{"formula": "HfZr2TaN4", "sg": "P3m1", "case": "neutral Zr vacancy (site 1 of 2), 32-atom cell", "xc": "DFT-PBEsol", "mean density of states in a window of roughly ±0.4 eV centred on EF [states/eV per atom]": 0.236}